First-principles data

AgLi2BrCl2 (space group Cmc21, orthorhombic) | r2SCAN | electrons per atom (filled shells, Ag 4d): 9.9 | band centre from the valence band top (filled shells, Ag 4d): -1.58 eV | electrons per atom (filled shells, Br 4p): 5.7 | band centre from the valence band top (filled shells, Br 4p): -1.90 eV | electrons per atom (filled shells, Cl 3p): 5.7 | band centre from the valence band top (filled shells, Cl 3p): -2.59 eV
MnMoGe (space group I4/mmm, tetragonal) | r2SCAN | formation energy: -0.1 eV/atom
SnBa4As4 (space group P42/nmc, tetragonal) | r2SCAN+rVV10 | mean Bader charge (Ba): 1.33 e | mean Bader charge (Sn): 0.56 e | mean Bader charge (As): -1.48 e
Al3Cu2Ca (space group P6/mmm, hexagonal) | r2SCAN | unscreened plasma energy of free electrons: 5.53 eV | lowest plasmon: 14.65 eV | plasmonic quality −ε1/ε2 at 633 nm: 0.29 | sunlight absorbed by an opaque piece: 36 % | daylight through a 10 nm film: 19 % | width of hyperbolic range: 0.00 eV